{"compound": "Pb3S2Se", "space_group": "I4/mmm", "system": "arsenic substituting for sulfur (As_S), site fraction 1/10", "method": "PBEsol", "substitution energy [eV]": 1.66}